Computed values

Within HSE06@PBE, germanium dioxide (C2/c) (under biaxial strain of +1% in the (001) plane, other dimensions fixed) is found to have a calculated smallest direct gap of 5.487 eV. Experimentally, unstrained GeO2 (rutile, P42/mnm) has a band gap of 4.68 eV.
InGaO2 (R3m) was studied in PBE+D3(BJ), where its formation energy equals -1.24 eV/atom.